First-principles data

crystal  space group  case  method  remark  DOS within ~0.4 eV of EF [states/eV per atom]
beta1-Cu3Al  Fm-3m  Cd substituting for Al, 25% Cd  MS-B86bl  doubtful: the k-mesh, or the interpolation on it, may be too coarse  0.296